Simulation summary

Formula	Space group	System	Method	Substitution energy [eV]
trigonal TaSiC2	No. 156	In on the Ta site, on 1 of 9 sublattice sites	PET-OMat-S (machine-learned potential)	1.41